Calculated properties

According to r2SCAN, B2GeNi6 [Immm] has a net spin moment of 0.00 Bohr magnetons per atom.
According to r2SCAN+U+rVV10, PbCu2O3 [C2/m] has a net spin moment of 0.00 Bohr magnetons per atom.
At the r2SCAN+rVV10 level, Ac2CaTe6Zr(11-1) [P21/c] shows a surface energy σ of 0.63 J/m^2.
At the r2SCAN level, RhSn4(10-12) [P3121] shows a surface energy σ of 0.74 J/m^2.
At the r2SCAN level, the (103) surface of Sc3CoGa2 [P4/mmm] shows a surface energy σ of 1.47 J/m^2.
At the r2SCAN+rVV10 level, SrMgBiI [P-3m1] shows a bulk elastic modulus of 21 GPa.
At the r2SCAN level, Ba2CsO10Ta3 [P4/mmm] shows a mass density of 7.38 g/cc, an energy above the lowest-energy combination of other phases of -4 meV atom⁻¹ and a cohesive energy E_c of 6.74 eV/atom.
According to r2SCAN, cubic perovskite AgF3Ni [Pm-3m] has a mass density of 6.07 g/cc, an energy above the lowest-energy combination of other phases of 25 meV atom⁻¹ and a cohesive energy E_c of 3.82 eV/atom.
At the HSE06 level, Ge3Si [P3m1] shows a theoretical E_g (direct) of 0.69 eV and a theoretical band gap with SOC of 0.60 eV.
According to r2SCAN+rVV10, a neutral Ag vacancy in Ag2Mg7SnTe10 [P2] (Ag-rich) has a ΔE_f of 1.06 eV.
According to HSE06, Al4B4O14PbSr [P-1] has a theoretical energy gap of 5.45 eV.
According to r2SCAN, ReO3-type aluminum fluoride(110) has a surface energy σ of 1.03 J/m^2.